Calculations on C2 adsorbed on Al/Ir-terminated IrAl(110) precovered with 15.6 Al per nm² (1.02 nm² cell) with RPBE//rev-vdW-DF2 (remark: the same calculation in rev-vdW-DF2 missed its lab check on clean surfaces; the surface itself rearranges) yield a reaction energy of formation from gaseous CH4 and gaseous H2 of 4.75 eV and an adsorption energy difference from the bare surface (positive if weaker) of 0.61 eV.